{"compound": "HfZr2Ag", "space_group": "P4/mmm", "system": "+2% biaxial strain in the (110) plane", "method": "OFR2", "N(E) within ~0.2 eV of EF [states/eV per atom]": 0.817, "average band velocity magnitude at EF [10⁵ m/s]": 2.606, "energy difference ΔE with respect to the unstrained lattice [meV per atom]": 6.358, "mean in-plane stress (negative in compression) [GPa]": 2.514}
{"compound": "Au₇Pb", "space_group": "Fm3̄m", "method": "WC", "min. optical phonon freq. at Γ (imag. as negative) [1/cm]": 49.75}
{"compound": "Mn₂C", "space_group": "Pnnm", "system": "ε_[010] = +1.6%, uniaxial", "method": "DFT-PBEsol", "N(E) within ~0.2 eV of EF [states/eV per atom]": 1.197, "spin polarisation near the Fermi level [%]": 40.66, "maximum local spin moment [μB]": 1.603, "magnetocrystalline anisotropy energy (MAE, easy axis positive) [meV per atom]": -0.110, "K_MCA (> 0 for an easy axis) [MJ/m³]": -1.873, "μ_orb of the most magnetic element [μB]": 0.006}
{"compound": "ZnGe₂O₅", "space_group": "P1̄", "method": "DFT-PBEsol", "cell volume per atom [Å^3/atom]": 10}
{"compound": "C₁₄H₁₈Ag₂Cl₄N₂", "space_group": "C2/m", "system": "(001) biaxial strain, ε = -1.5%", "method": "HSE06+D3", "theoretical band gap [eV]": 1.5}
{"compound": "Y₂Al₃InN₆", "space_group": "P1", "method": "DFT-r2SCAN", "remark": "doubtful: it includes the strain energy of another functional's geometry", "E_form [eV per atom]": -1.3}
{"compound": "SiSn", "space_group": "Fm3̄m", "method": "DFT-r2SCAN", "N(E) within ~0.2 eV of EF [states/eV per atom]": 0.512, "average band velocity magnitude at EF [10⁵ m/s]": 12.93, "total energy with respect to the P3m1 structure [meV per atom]": 285.5}
{"compound": "AlAsO₄", "space_group": "C222₁", "system": "(001) biaxial strain, ε = -3%", "method": "HLE16", "me* [m_0]": 0.89}